crystal  system  method  remark  result
adsorbate-free Ru (0001) facet  surface Ru atom (bonded to 9 Ru, and to N and Ti of the adsorbate; 0.1 Å above the adsorbate-free surface's top heavy atom; one of 2 alike) beside the adsorbed product of the step Ti(NMe2)4 → Ti(NMe2)3* + NMe2*, coverage 0.99 per nm²  PBEsol ΔSCF on r2SCAN+rVV10 geometries  its lab check passed, but had no case like this; the product may have lower forms  Ru 3d5/2 core-level binding energy relative to E$_{F}$ (calibrated against one experimental peak) 279.86 eV; binding energy offset of the ruthenium 3d5/2 photoemission peak from the substrate's own peak -0.14 eV
clean (110)-oriented RuAl surface  surface Ru atom (bonded to 6 Al and 4 Ru, and to 2 C of the adsorbate; 0.2 Å above the adsorbate-free surface's top heavy atom; one of 2 alike) beside intact adsorbed CpH, coverage 1.00 per nm²  r2SCAN ΔSCF on r2SCAN+rVV10 geometries  its lab check passed, but had no case like this; its calibration, in a metal, may not carry over  Ru 3d5/2 core-level binding energy relative to E$_{F}$ (calibrated against one experimental peak) 278.96 eV